Calculated properties

We ran HSE06 hybrid DFT on a Ga vacancy near the HfO2/GaN(0001) interface (0.9 Å into the GaN from interface 1, the Ga face, (0001), of GaN against HfO2, at a site bonded to 3 N + 1 O, Fermi level at the VBM of GaN, against α-Ga) (remark: one site in one model; a hybrid's energy for a metal is a doubtful reference; not checked against measurements) and found that its formation energy (charge -1) is 8.42 eV, its formation energy (charge -2) is 10.06 eV and its formation energy (charge -3) is 12.13 eV.
When CH3CHI(ads) on CH3-precovered Ru(0001) with a CH3 areal density of 5.9 × 10^14 cm⁻² (surface cell area 1.02 nm²) is calculated with RPBE//rev-vdW-DF2 (remark: the same calculation in rev-vdW-DF2 missed its lab check on clean surfaces; an adsorbed state may be short-lived), the formation energy (against CH4(g), HI(g) and H2(g)) is 2.71 eV and the change in adsorption energy from the clean surface (positive if weaker) is -0.61 eV.
We ran RPBE//rev-vdW-DF2 on CH3CH(CH2)OH on the (111) surface of platinum (remark: the same calculation in rev-vdW-DF2 missed its lab check) and found that its formation energy (against CH4(g), H2O(g) and H2(g)) is 3.21 eV.
We ran RPBE//rev-vdW-DF2 on Al(iPr-amd)I adsorbed on Al/Cu-terminated θ-CuAl2(101) (iPr-amd: N,N'-diisopropylacetamidinate) (remark: the same calculation in rev-vdW-DF2 missed its lab check) and found that its formation energy (against Al(s), CH4(g), NH3(g), HI(g) and H2(g)) is 6.68 eV.
We ran rev-vdW-DF2 on AlHI adsorbed on Al-terminated D023-ZrAl3(110) (remark: this method missed its lab check) and found that its formation energy (against Al(s) and HI(g)) is -1.90 eV.
We ran r2SCAN meta-GGA on an As vacancy near the interface of Al2O3 on In-terminated InAs(001) (2.0 Å into the InAs from interface 1, the upper cation-terminated (001) face of InAs against Al2O3, at a site bonded to 4 In, Fermi level at the VBM of InAs, against grey As) (remark: one site in one model; includes a wider rearrangement of the stack; the defect moves or rebonds away from this site; a charge may be bound only by the small cell; not checked against measurements) and found that its formation energy (charge 0) is 1.87 eV.
When SiHI2 adsorbed on (111)-oriented, Ni/Si-terminated NiSi after prior adsorption of 2.6 PF3 per nm² (surface cell area 1.16 nm²) is calculated with RPBE//rev-vdW-DF2 (remark: the same calculation in rev-vdW-DF2 missed its lab check on clean surfaces; an adsorbed state may be short-lived), the formation energy (against HI(g), SiH4(g) and H2(g)) is -0.98 eV and the change in adsorption energy from the clean surface (positive if weaker) is 0.69 eV.
We ran HISS on a Ga vacancy near the Si3N4 interface on both polar faces of Al0.25Ga0.75N (5.8 Å into the Al0.25Ga0.75N from interface 1, the metal face, (0001), of Al0.25Ga0.75N against Si3N4, at a site bonded to 4 N, Fermi level at the VBM of Al0.25Ga0.75N, against α-Ga) (remark: one site in one model; a hybrid's energy for a metal is a doubtful reference; not checked against measurements) and found that its formation energy (charge 0) is 8.11 eV, its formation energy (charge -1) is 10.00 eV, its formation energy (charge -2) is 12.47 eV and its formation energy (charge -3) is 15.43 eV.
When HCOO on Rh(111) with 2.5 Me-amd nm⁻² preadsorbed (1.57 nm² cell, Me-amd: N,N'-dimethylacetamidinate) is calculated with r2SCAN+rVV10//rev-vdW-DF2 (remark: the same calculation in rev-vdW-DF2 missed its lab check on clean surfaces; the slab's lower magnetic state isn't used), the formation energy (against H2O(g), CH4(g) and H2(g)) is 1.05 eV.
When CC(CF3)O adsorbed on Ir(100) is calculated with r2SCAN+rVV10//rev-vdW-DF2 (remark: the same calculation in rev-vdW-DF2 missed its lab check), the formation energy (against CH4(g), H2O(g), HF(g) and H2(g)) is 5.17 eV.
When CH2N adsorbed on η2-CuAl(001) terminated by Al and Cu (axes b < c < a) is calculated with optB88-vdW//rev-vdW-DF2 (remark: the same calculation in rev-vdW-DF2 missed its lab check), the formation energy (against CH4(g), NH3(g) and H2(g)) is 0.82 eV.
We ran RPBE//rev-vdW-DF2 on cyclo[C(C)CHCHCHCH] adsorbed on Si-terminated HfSi(210) (axes b < c < a) (remark: the same calculation in rev-vdW-DF2 missed its lab check) and found that its formation energy (against CH4(g) and H2(g)) is 8.38 eV.
When SiH3 adsorbed on Si-terminated tetragonal MoSi2(112) precovered with 8.1 Cl per nm² (1.24 nm² cell) is calculated with RPBE//rev-vdW-DF2 (remark: the same calculation in rev-vdW-DF2 missed its lab check on clean surfaces; the surface itself rearranges; the layer rearranges into a higher form than its reference, and a lower one may exist; the layer has a lower arrangement that the search missed; may include a further rebuilding of the surface), the formation energy (against SiH4(g) and H2(g)) is 0.98 eV and the change in adsorption energy from the clean surface (positive if weaker) is 1.49 eV.
When interstitial H near the interface of amorphous SiO2 on β-Ga2O3(010) (1.6 Å into the amorphous SiO2 from interface 2, bonded to 1 O at charge +1, bonded to 1 Ga at charge -1, Fermi level at the VBM of β-Ga2O3, against H2 molecules) is calculated with HSE06 hybrid DFT (remark: one site in one model; its depth differs with its charge; not checked against measurements), the formation energy (charge -1) is 3.69 eV.
We ran HSE06 hybrid DFT on interstitial Si near the interface of HfO2/SiO2 on Si(001) (2.5 Å into the amorphous HfO2 from interface 2, the first interface of SiO2 with HfO2, bonded to 1 Hf + 3 O at charge +2, bonded to 1 Hf + 3 O at charge 0, Fermi level at the VBM of Si, against Si) (remark: one site in one model; includes a wider rearrangement of the stack; not converged with the cell's size; not checked against measurements) and found that its formation energy (charge +2) is -0.45 eV.
We ran r2SCAN+rVV10//rev-vdW-DF2 on SiHI2 on EtCp-covered Co/Si-terminated CoSi(100) (1.9 EtCp per nm²) (surface cell area 1.56 nm²) (remark: the same calculation in rev-vdW-DF2 missed its lab check on clean surfaces; the slab's lower magnetic state isn't used) and found that its formation energy (against HI(g), SiH4(g) and H2(g)) is -3.59 eV.